Within RPBE//PBE0-D3(BJ), the gas-phase reaction AlHCl2 → AlCl2 + H (remark: not checked against measurements) is found to have a reaction enthalpy at 298 K of 319.2 kJ/mol. An O atom (bonded to 2 In and 2 Zn at 2.03 to 2.17 Å) in amorphous In-Zn-O with In:Zn = 2:1 (no defects, quench #2) was studied in r²SCAN with semicore states (remark: such values missed their lab check; a learned potential made the glass), where its quadrupole coupling C_Q of ¹⁷O equals -3.36 MHz. The band of the O-H stretch of weakly hydrogen-bonded OH bonded to Si (the lower in wavenumber of 2 such; one mode per cell) at the reacting site before the step O-HfCl3* + NH3 → O-HfCl2(NH2)* + HCl (earlier: HfCl4 binds at O-H and loses Cl as HCl) on OH-terminated α-cristobalite SiO₂(101) with 4.9 single Si-OH groups per nm² (1.6 nm² per periodic cell) was studied in r²SCAN+rVV10, where its mean length of the stretching bonds equals 0.969 Å, its Cartesian force constant between the bond's two atoms (along the bond) equals 45.3 eV/Å² and its hydrogen-bond length from H to Cl equals 2.26 Å. The phosphorus-vacancy pair (P_Si–V_N) in beta-trisilicon tetranitride (minimum-energy configuration at every charge state) was studied in HSE (remark: the supercell may bias an open shell's anisotropy; not checked against measurements), where its change in formation energy at a hydrostatic volume change of -1.5% (charge -3, Fermi level at the valence band top) equals 198 meV, its change in formation energy at a hydrostatic volume change of +1.5% (charge -3, Fermi level at the valence band top) equals -230 meV, its change in formation energy at -2% biaxial strain in the (001) plane (charge -3, Fermi level at the valence band top) equals -8 meV, its change in formation energy at +2% biaxial strain in the (001) plane (charge -3, Fermi level at the valence band top) equals -234 meV, its change in formation energy at -1% strain under uniaxial stress along [100] in the most favourable orientation (charge -3, Fermi level at the valence band top) equals -62 meV and its change in formation energy at +1% strain under uniaxial stress along [100] in the most favourable orientation (charge -3, Fermi level at the valence band top) equals -67 meV. Within r²SCAN+rVV10, 5-atom gold cluster on the (111) surface of iridium (energetically preferred flat adsorption geometry) is found to have a shortest Au-Au distance within the cluster of 2.76 Å, a shortest distance to a surface Ir atom of 2.71 Å, a net Bader charge on the cluster of -0.37 e, a net Hirshfeld spin moment on the cluster of 0.0 μB and an adhesion energy against the free cluster frozen in this shape (positive if bound) of 9.48 eV. Within LAK + Boltzmann transport with a constant mean free path, BaPd2Bi2 (P21/m) (r2SCAN structure, axes b < a < c) (remark: the same calculation in r2SCAN missed its lab check; without dispersion, so weakly bound layers or chains may lie too far apart; so anisotropic that a polycrystal's value can lie far from the mean) is found to have an apparent carrier density from the size of the mean Hall coefficient at 295 K of 16.4 ×10²² cm⁻³ and a Hall mobility at 295 K per nm of mean free path of 0.202 cm²/(V s). one extra H2O molecule (intact or dissociated into two OH groups) in amorphous In-Ga-Zn-O (In:Ga:Zn = 4:1:1) (at a site beside a void where it rests at charge 0 as two hydroxyls, with O bonded to Zn at 2.08 Å, In at 2.26 Å, In at 2.26 Å, and O bonded to In at 2.09 Å, In at 2.17 Å) was studied in DD-PBE0 (remark: a learned potential made the glass; not checked against measurements, and a related check on crystals missed; one site in one model), where its energy as two hydroxyls less that as the whole molecule equals -0.46 eV. Hydrogen at the nitrogen position (H_N) in AlN (aluminium nitride) (defect charge -2, off-center H resembling an interstitial next to a vacancy, scattering by free carriers excluded, 1e20 defects per cm³) was studied in r²SCAN + T-matrix and Boltzmann transport (remark: this method missed its lab check on dopants that give free carriers; its structure depends on the supercell's size), where its mean phonon-defect scattering rate from the mass change alone (2 THz) equals 0.024 ns⁻¹, its mean phonon-defect scattering rate from the mass change alone (3 THz) equals 0.12 ns⁻¹, its mean phonon-defect scattering rate from the mass change alone (4 THz) equals 0.35 ns⁻¹, its mean phonon-defect scattering rate from the mass change alone (6 THz) equals 1.6 ns⁻¹, its mean phonon-defect scattering rate from the mass change alone (8 THz) equals 7.4 ns⁻¹ and its mean phonon-defect scattering rate from the mass change alone (12 THz) equals 6.0 ns⁻¹.